formula, space group, functional, min. optical phonon freq. at Γ (imag. as negative) [cm-1]
AuCdIn8, C222, SevenNet-l3i5 (machine-learned potential), 21.28
TaSi2, I4/mmm, PBEsol, 269.1